| Crystal | System | Method | Remark | Result |
|---|---|---|---|---|
| interstitial Si atom just below the stepped (321) surface of molybdenum | 1.8 Si nm⁻², minimum-energy site for 2.15 Å ≤ depth ≤ 4.3 Å | r2SCAN+rVV10 on rescaled rev-vdW-DF2 geometries | the same calculation in rev-vdW-DF2 missed its lab check on pure metals; metastable, as a structure with a displaced host atom lies over 1 eV lower | absorption energy (Si taken from solid Si, negative if exothermic) 5.46 eV; energy referenced to silicon adsorbed on the surface 7.13 eV |
| N absorbed interstitially beneath the Al-terminated (110) surface of γ-phase TiAl | indices of the four-atom cell, 1.5 N atoms/nm², most stable site 2.15 to 5 Å deep | BEEF-vdW on rescaled rev-vdW-DF2 geometries | the same calculation in rev-vdW-DF2 missed its lab check on pure metals | nitrogen absorption energy (gas reference: NH₃ minus 3/2 H₂, negative for exothermic uptake) -0.95 eV; energy referenced to nitrogen adsorbed on the surface 0.08 eV |
| subsurface interstitial P under the Si-terminated TaSi2(10-12) surface | 1.0 P atoms/nm², most stable site up to 2.15 Å deep | BEEF-vdW on rescaled rev-vdW-DF2 geometries | the same calculation in rev-vdW-DF2 missed its lab check on pure metals; a host atom moved far off its site; metastable, as a structure with a displaced host atom lies over 1 eV lower | phosphorus absorption energy (gas reference: PH₃ minus 3/2 H₂, negative for exothermic uptake) 2.78 eV; energy referenced to phosphorus adsorbed on the surface 4.15 eV |
| subsurface interstitial B under the Si/Ti-terminated C54-TiSi2(131) surface | axes a < b < c, 1.4 B atoms/nm², most stable site up to 2.15 Å deep | BEEF-vdW on rescaled rev-vdW-DF2 geometries | the same calculation in rev-vdW-DF2 missed its lab check on pure metals | boron absorption energy (gas reference: BH₃ minus 3/2 H₂, negative for exothermic uptake) -0.98 eV; energy referenced to boron adsorbed on the surface -0.34 eV |
| subsurface interstitial F under the Ru(10-11) surface | 1.5 F atoms/nm², most stable site up to 2.15 Å deep | RPBE on rescaled rev-vdW-DF2 geometries | the same calculation in rev-vdW-DF2 missed its lab check on pure metals | F absorption energy relative to gas-phase HF − ½ H₂ (negative = exothermic) 6.36 eV; energy referenced to fluorine adsorbed on the surface 6.65 eV |